ZnLa2N2 (I4/mmm) | PBEsol | ΔHf: -1.0 eV atom⁻¹
TiPdGeSi (Pmn21) | vdW-DF-cx (remark: doubtful: it includes the strain energy of another functional's geometry) | ΔHf: -0.5 eV atom⁻¹
Na2CdGeSe3S (Cm) | r2SCAN | ΔHf: -0.9 eV atom⁻¹
ThCl4 (I41/amd) | PET-OMat-S (machine-learned potential) | ΔHf: -2.4 eV atom⁻¹ [experiment: formation enthalpy = -285 kcal/mol (298 K)]